Computed values

Crystal; Symmetry; Case; Functional; Remark; ω_max(Γ) [cm-1]
SnPt2S4Se2; #156; [1-100] axis strained by +3%, remaining dimensions unchanged; HSE06+D3(BJ); without LO-TO splitting; 347
CV2; #164; uniaxially strained by -2.4% along [11-20]; HISS; without LO-TO splitting; 751
FrTl2NbS4; I-42m; -; DFT-r2SCAN; without LO-TO splitting; 417
ScYS3; #161; -; DFT-PBEsol; without LO-TO splitting; 341
TiHf2S2Se4; #5; -; r2SCAN+rVV10; without LO-TO splitting; 311
Ga6P2As3Sb; #115; +3% (001) biaxial strain; GFN1-xTB (tight binding); without LO-TO splitting; 300
CaVO3; #63; -; DFT-HSE06; without LO-TO splitting; 972
NaAsS2; #6; -; DFT-PBEsol; without LO-TO splitting; 409